Simulation summary

formula, theory, remark, result
amorphous In-Ga-Sn-Zn oxide (In:Ga:Sn:Zn = 2:1:1:2), r2SCAN, a learned potential made the glass, mean In-O bond length 2.197 Å; mean Sn-O bond length 2.083 Å; mean Zn-O bond length 2.045 Å
amorphous InSnO_x with In/Sn = 5/1 (atomic ratio), r2SCAN, a learned potential made the glass, mean In-O bond length 2.195 Å; mean Sn-O bond length 2.079 Å